Computed values

Formula & Space group & Case & Functional & Result \\
\hline
Cu3Au-type Pt₃In & - & uniaxially strained by -1.6% along [110] & GGA-PBEsol & average DOS within approximately ±0.2 eV of the Fermi level 0.737 states/eV per atom; average vF 3.987 10⁵ m/s; energy relative to the unstrained structure 3.062 meV/atom; uniaxial stress σ (positive in tension) -4.015 GPa \\
Y₂Pt₃Pd₃ & Pmmm, #47 & - & WC & average DOS within approximately ±0.2 eV of the Fermi level 0.722 states/eV per atom \\
In₂Al₇ & P3̄1m, #162 & - & r²SCAN & mean atomic volume 18 Å^3/atom \\
MgIn₂SnO₆ & P6̄m2, #187 & - & HSE & ΔEf -1.7 eV atom⁻¹ \\
CuAu₂In₂ & P3̄m1, #164 & - & PET-OMat-S (machine-learned potential) & ΔEf -0.1 eV atom⁻¹ \\
Nb₅MnAu₄ & P4/mmm, #123 & - & PET-OMat-S (machine-learned potential) & Hill shear modulus 50.68 GPa; VRH Young's modulus 138.8 GPa; C11 247.7 GPa; C12 136.4 GPa; C13 144.4 GPa; C33 251.9 GPa \\
SrCaAu₂Ga₂ & P3̄m1, #164 & uniaxially strained by -2% along [0001] & r²SCAN & computed energy gap 0.0 eV \\
C₈H₆S₂ & P2₁/c, #14 & uniaxially strained by +1.5% along [001] & HSE06+D3 & me* 2.62 m₀ \\